First-principles data

crystal; symmetry; system; functional; remark; result
TaCdCu; P4/nmm; -; PET-OMat-S (machine-learned potential); -; energy of formation 0.07 eV per atom
mercury dibromide; Cmc2₁; at 4.5 GPa; rev-vdW-DF2; without LO-TO splitting; top optical phonon 167 cm⁻¹
HfSn₂S₅Se; Cm; -; rev-vdW-DF2; -; computed smallest direct gap 0.819 eV
K3RhO4; I4/mmm; -; AM05; -; net moment 0.25 μB per atom
HfZrMo₄O₁₆; C2; +1% biaxial strain in the (001) plane, other dimensions held; r2SCAN meta-GGA; -; "median energy of the optical transitions 6.970 eV; energy relative to the unstrained cell 1.736 meV/atom; mean in-plane stress, positive in tension 2.538 GPa"
Ti₂CoPt₂CuAl₂; P-4m2; -; r2SCAN meta-GGA; not the ground state; net moment 0.26 μB per atom
GaAl₄As₂Sb₃; I-4m2; -1% biaxial strain in the (001) plane; HSE06 hybrid DFT; -; volume 26.4 Å³ per atom
CoPt₆Mn₅; Cmmm; -; r2SCAN meta-GGA; -; computed band gap 0.00 eV